Computed values

Si(OEt)4 adsorbed on Ge(100)-(2×1), with one OH and one H on each dimer, and every OH on the same side of the row (molecular adsorbate, areal density 0.78 nm⁻²) was studied in ωB97M-V//r2SCAN+rVV10 (remark: not checked against measurements), where its adsorption energy E_ads (negative = exothermic) equals -1.07 eV.

Within rev-vdW-DF2, SiHCl3 adsorbed on Si-terminated tetragonal WSi2(112) precovered with 9.6 CO per nm² (1.24 nm² cell) (remark: this method missed its lab check on clean surfaces; the surface itself rearranges; the layer rearranges into a lower form than its reference; the layer has a lower arrangement that the search missed; the search may have missed a lower arrangement of the layer; may include a further rebuilding of the surface; the layer is metastable) is found to have an E_ads (negative if bound) of -0.42 eV and a shift in adsorption energy vs. the clean surface (positive if weaker) of -0.02 eV.

Within optB88-vdW//rev-vdW-DF2, AlCl3 adsorbed on Al/Ni-terminated NiAl(110) precovered with 3.0 (EtCp) per nm² (1.64 nm² cell) (remark: the same calculation in rev-vdW-DF2 missed its lab check on clean surfaces) is found to have an E_ads (negative if bound) of -1.48 eV.

acetic acid adsorbed on GaN(10-10), with one F on each top Ga and one H on each top N (molecular adsorbate, areal density 1.01 nm⁻²) was studied in r2SCAN+rVV10 (remark: not checked against measurements), where its adsorption energy E_ads (negative = exothermic) equals -1.02 eV.

Within r2SCAN+rVV10, SiMe3(NMe2) adsorbed on fluorinated bixbyite In2O3(111), with 10.1 F per nm² (molecular adsorbate, areal density 0.56 nm⁻²) (remark: not checked against measurements; one of several forms of this termination) is found to have an adsorption energy E_ads (negative = exothermic) of -1.44 eV.

N2O adsorbed on the Rh(111) surface precovered with 3.0 × 10^14 PF3/cm² (in-plane cell area 1.01 nm²) was studied in RPBE//rev-vdW-DF2 (remark: the same calculation in rev-vdW-DF2 missed its lab check on clean surfaces), where its E_ads (negative if bound) equals -0.01 eV and its shift in adsorption energy vs. the clean surface (positive if weaker) equals -0.24 eV.

Within HSE06-D3//r2SCAN+rVV10, adsorbed CH4 on clean GaSb(110) (molecular adsorbate, areal density 0.63 nm⁻²) (remark: the same calculation in r2SCAN+rVV10 missed its lab check) is found to have an adsorption energy E_ads (negative = exothermic) of -0.23 eV.

Within RPBE//rev-vdW-DF2, the Al(CH3)2Cl adsorbate on the RhAl(110) slab with mixed Al–Rh termination and a pre-existing Al adlayer of 15.8 atoms/nm² (in-plane cell area 1.01 nm²) (remark: the same calculation in rev-vdW-DF2 missed its lab check on clean surfaces) is found to have an E_ads (negative if bound) of -0.48 eV and a shift in adsorption energy vs. the clean surface (positive if weaker) of 0.07 eV.

MoO2(acac)2 adsorbed on Mo(321) precovered with 7.8 H per nm² (1.67 nm² cell, acac: acetylacetonate) was studied in rev-vdW-DF2 (remark: this method missed its lab check on clean surfaces), where its E_ads (negative if bound) equals -6.39 eV.

Al(CH3CH(CH2)CH3)2(dmap) adsorbed on Al-terminated Ni2Al3(10-11) (dmap: 1-dimethylamino-2-propoxide) was studied in rev-vdW-DF2 (remark: this method missed its lab check), where its E_ads (negative if bound) equals -2.00 eV and its formation energy relative to Al(s), CH4(g), H2O(g), NH3(g) and H2(g) equals 6.08 eV.

the Ir(C2H4)2(acac) adsorbate on Ir(111) in the presence of 15.5 pre-adsorbed Zn atoms per nm² (1.61 nm² cell, acac: acetylacetonate) was studied in r2SCAN+rVV10//rev-vdW-DF2 (remark: the same calculation in rev-vdW-DF2 missed its lab check on clean surfaces), where its E_ads (negative if bound) equals -1.04 eV.

atomic I adsorbed on Co/Si-terminated CoSi(100) precovered with 3.2 Me-amd per nm² (1.56 nm² cell, Me-amd: N,N'-dimethylacetamidinate) was studied in rev-vdW-DF2 (remark: this method missed its lab check on clean surfaces; the layer has a lower arrangement that the search missed), where its E_ads (negative if bound) equals -2.61 eV.

Within optB88-vdW//rev-vdW-DF2, Si2H6 adsorbed on Ni-terminated δ-Ni2Si(100) (axes b < a < c) precovered with 2.9 PF3 per nm² (in-plane cell area 1.05 nm²) (remark: the same calculation in rev-vdW-DF2 missed its lab check on clean surfaces; the layer rearranges into a higher form than its reference, and a lower one may exist; it may split as it lands) is found to have an E_ads (negative if bound) of -2.55 eV and a shift in adsorption energy vs. the clean surface (positive if weaker) of 0.16 eV.

Al(N(CH3)2)3 adsorbed on Al-terminated θ-CuAl2(001) precovered with 2.2 acac per nm² (1.83 nm² cell, acac: acetylacetonate) was studied in RPBE//rev-vdW-DF2 (remark: the same calculation in rev-vdW-DF2 missed its lab check on clean surfaces; the surface itself rearranges; the layer rearranges into a higher form than its reference, and a lower one may exist; the layer has a lower arrangement that the search missed), where its E_ads (negative if bound) equals 2.03 eV and its shift in adsorption energy vs. the clean surface (positive if weaker) equals 3.10 eV.

Co(Me-amd)2 adsorbed on Si-terminated CoSi2(111) precovered with 5.4 CH3 per nm² (1.49 nm² cell, Me-amd: N,N'-dimethylacetamidinate) was studied in rev-vdW-DF2 (remark: this method missed its lab check on clean surfaces; the surface itself rearranges; an adsorbed state may be short-lived), where its E_ads (negative if bound) equals -2.83 eV and its shift in adsorption energy vs. the clean surface (positive if weaker) equals 1.27 eV.

NiCp2 adsorbed on Si(111), with one H on each top Si atom (molecular adsorbate, areal density 0.87 nm⁻²) was studied in ωB97M-V//r2SCAN+rVV10 (remark: not checked against measurements), where its adsorption energy E_ads (negative = exothermic) equals -0.45 eV.

Within r2SCAN+rVV10//rev-vdW-DF2, SiH3Cl adsorbed on Si-terminated MnP-type RhSi(011) (axes b < a < c) precovered with 4.4 CH2CHCH2 per nm² (1.58 nm² cell) (remark: the same calculation in rev-vdW-DF2 missed its lab check on clean surfaces; an adsorbed state may be short-lived) is found to have an E_ads (negative if bound) of -0.35 eV.

RuOF4 on B-precovered Ru(0001) (23.6 B/nm²) (in-plane cell area 1.02 nm²) was studied in rev-vdW-DF2 (remark: this method missed its lab check on clean surfaces; it may split as it lands; the layer has a lower arrangement that the search missed; the search may have missed a lower arrangement of the layer), where its E_ads (negative if bound) equals -4.73 eV.

Within r2SCAN+rVV10, EtOH adsorbed on bare amorphous HfO2 (molecular adsorbate, areal density 0.84 nm⁻²) (remark: not checked against measurements; one small patch, and a learned potential made the glass; at best metastable, as a reacted form is lower in r2SCAN+rVV10) is found to have an adsorption energy E_ads (negative = exothermic) of -2.00 eV.

Within HSE06-D3//r2SCAN+rVV10, RuO4 on the wurtzite ZnO (10-10) surface, bare (molecular adsorbate, areal density 0.75 nm⁻²) (remark: not checked against measurements; the gap nearly closes, so it's sensitive to the cell and method) is found to have an adsorption energy E_ads (negative = exothermic) of -0.82 eV.

CH3CH(CH3)NCCH2 on the Ni/Si-terminated NiSi(010) surface (b < a < c setting) was studied in r2SCAN+rVV10//rev-vdW-DF2 (remark: the same calculation in rev-vdW-DF2 missed its lab check), where its E_ads (negative if bound) equals -3.32 eV and its energy of formation from CH4(g), NH3(g) and H2(g) equals 3.58 eV.

HBr adsorbed on a free monolayer of MoSe2 (coverage 0.66 per nm², intact) was studied in r2SCAN+rVV10 (remark: not checked against measurements), where its adsorption energy E_ads (negative = exothermic) equals -0.18 eV.

AlH3(N(CH3)3) adsorbed on Al-terminated RuAl(100) precovered with 5.6 Cl per nm² (in-plane cell area 1.07 nm²) was studied in rev-vdW-DF2 (remark: this method missed its lab check on clean surfaces; the search may have missed a lower arrangement of the layer), where its E_ads (negative if bound) equals -3.17 eV and its shift in adsorption energy vs. the clean surface (positive if weaker) equals -1.06 eV.

Within optB88-vdW//rev-vdW-DF2, atomic I on Si-terminated tetragonal MoSi2(112) with 4.0 N(CH3)2 per nm² preadsorbed (in-plane cell area 1.24 nm²) (remark: the same calculation in rev-vdW-DF2 missed its lab check on clean surfaces) is found to have an E_ads (negative if bound) of -2.48 eV and a shift in adsorption energy vs. the clean surface (positive if weaker) of 0.25 eV.

Within rev-vdW-DF2//r2SCAN+rVV10, RuO4 adsorbed on bare GaAs(110) (coverage 0.74 per nm², intact) (remark: the same calculation in r2SCAN+rVV10 missed its lab check; partly dissociated, with a bond stretched by over 18%; a bond of the surface opens) is found to have an adsorption energy E_ads (negative = exothermic) of -2.20 eV.

Within optB88-vdW//rev-vdW-DF2, SiH3CH3 adsorbed on the N(CH3)2-precovered, Si-terminated C54-TiSi2(111) surface (3.7 N(CH3)2/nm²) (in-plane cell area 1.36 nm²) (remark: the same calculation in rev-vdW-DF2 missed its lab check on clean surfaces) is found to have an E_ads (negative if bound) of -0.40 eV.

SiH3(NiPr2) on unpassivated, bare Pd(111) (molecular adsorbate, areal density 0.95 nm⁻²) was studied in r2SCAN+rVV10 (remark: this method missed its lab check; at best metastable, as a reacted form is lower in r2SCAN+rVV10), where its adsorption energy E_ads (negative = exothermic) equals -1.14 eV.

H2 adsorbed on bare In0.5Ga0.5As(110) (coverage 0.69 per nm², intact) was studied in rev-vdW-DF2//r2SCAN+rVV10 (remark: the same calculation in r2SCAN+rVV10 missed its lab check; the alloy is an ordered stand-in), where its adsorption energy E_ads (negative = exothermic) equals -0.06 eV.

Within rev-vdW-DF2//r2SCAN+rVV10, EtOH adsorbed on bare NiO(100) (coverage 0.73 per nm², intact) (remark: not checked against measurements; no Hubbard U) is found to have an adsorption energy E_ads (negative = exothermic) of -0.81 eV.

(CH3)2NH adsorbed on a bare TiC(100) slab (molecular adsorbate, areal density 0.82 nm⁻²) was studied in vdW-DF2 (remark: the same calculation in r2SCAN+rVV10 missed its lab check), where its adsorption energy E_ads (negative = exothermic) equals -0.91 eV.

SF6 adsorbed on a free monolayer of h-BN (coverage 0.74 per nm², intact) was studied in RPBE-D3//r2SCAN+rVV10 (remark: not checked against measurements), where its adsorption energy E_ads (negative = exothermic) equals -0.17 eV.

atomic N adsorbed on InP(100)-(2×2), ending in P dimers with one H each (surface coverage 0.72 /nm²) was studied in rev-vdW-DF2//r2SCAN+rVV10 (remark: not checked against measurements; at best metastable, as a reacted form is lower in r2SCAN+rVV10), where its adsorption energy E_ads (negative = exothermic) equals -4.23 eV and its ΔE_ads relative to ½ N2(g) equals 0.93 eV.